HSE06 ΔSCF on r2SCAN+rVV10 geometries predicts that a C atom (bonded to 2 H, N and C; one of 4 alike) of intact adsorbed Zr(NEtMe)4 on dried amorphous SiO2 surface with strained, exposed Si and a free OH density of 1.4 nm⁻² (surface coverage 0.69 nm⁻²) (remark: its lab check passed, but had no case like this; one small patch, and a learned potential made the glass; the surface is metastable, as it has a lower form; at best metastable, as a reacted form is lower) has a C 1s BE (vs. E_vac of the adsorbate-free surface, one-point calibration to experiment) of 291.22 eV.
HSE06 ΔSCF on r2SCAN+rVV10 geometries gives a C atom (bonded to H and 2 C; one of 3 alike) of intact adsorbed MgCp2 on amorphous Al2O3 with a surface fluorine density of 7.2 nm⁻² (surface coverage 0.90 nm⁻²) (remark: its lab check passed, but had no case like this; one small patch, and a learned potential made the glass; the surface is metastable, as it has a lower form; partly dissociated, with a bond stretched by over 18%; a bond of the surface opens) a C 1s BE (vs. E_vac of the adsorbate-free surface, one-point calibration to experiment) of 290.82 eV.
r2SCAN ΔSCF on r2SCAN+rVV10 geometries gives a C atom (bonded to 3 H and In; C-In 2.19 Å) of intact adsorbed InMe3 on amorphous HfO2 with a surface fluorine density of 6.7 nm⁻² (surface coverage 0.84 nm⁻²) (remark: its lab check passed, but had no case like this; one small patch, and a learned potential made the glass; the surface is metastable, as it has a lower form) a C 1s BE (vs. E_vac of the adsorbate-free surface, one-point calibration to experiment) of 289.17 eV.
r2SCAN ΔSCF on r2SCAN+rVV10 geometries gives a C atom (bonded to H, 2 C and Zr; one of 5 alike) of intact adsorbed ZrCp(NMe2)3 on bare, unpassivated (-111) surface of the monoclinic polymorph of ZrO2 (surface coverage 0.75 nm⁻²) (remark: its lab check passed, but had no case like this) a C 1s BE (vs. E_vac of the adsorbate-free surface, one-point calibration to experiment) of 290.10 eV.
HSE06 ΔSCF on r2SCAN+rVV10 geometries predicts that a C atom (in C11H24HfN3; bonded to H, 2 C and Hf; one of 5 alike) of reacted HfCp(NMe2)3 (turned into C11H24HfN3 (with H from the slab, on O)) on OH/H-terminated Ge(100)-(2×1) (one of each per dimer, all OH on the same side of the dimer row) (surface coverage 0.78 nm⁻²) (remark: its lab check passed, but had no case like this; other products may be lower) has a C 1s BE (vs. E_vac of the adsorbate-free surface, one-point calibration to experiment) of 289.30 eV.
PBEsol ΔSCF on r2SCAN+rVV10 geometries gives a C atom (in C5H16NSi2; bonded to 3 H and Si; one of 5 alike) of reacted SiMe3(NHSiMe3) (split into C5H16NSi2 (on N and Si) and CH3 (on Si)) on pristine (0001) facet of β-phase Si3N4 (surface coverage 0.67 nm⁻²) (remark: its lab check passed, but had no case like this; the surface is metastable, as it has a lower form; other products may be lower) a C 1s BE (vs. E_vac of the adsorbate-free surface, one-point calibration to experiment) of 289.96 eV.
PBEsol ΔSCF on r2SCAN+rVV10 geometries predicts that a C atom (in a molecule with no bond to the surface; bonded to 3 H and Si; 3.2 Å above the adsorbate-free surface's top heavy atom; one of 2 alike) of intact adsorbed SiMe3(OMe) on (2×2)-O/Ru(0001) (0.25 ML, hcp hollow) (surface coverage 0.99 nm⁻²) (remark: its lab check passed, but had no case like this; the hole is probably overscreened in this small cell) has a C 1s core-level binding energy relative to EF (calibrated against one experimental peak) of 284.47 eV.
PBEsol ΔSCF on r2SCAN+rVV10 geometries gives a C atom (in C4H10AlO; bonded to 3 H and Al) of the adsorbed product of the step AlMe2(OiPr) → AlMe(OiPr)* + Me* on clean Cu(111) surface (surface coverage 1.14 nm⁻²) (remark: its lab check passed, but had no case like this; the product may have lower forms; the hole is probably overscreened in this small cell) a C 1s core-level binding energy relative to EF (calibrated against one experimental peak) of 283.72 eV.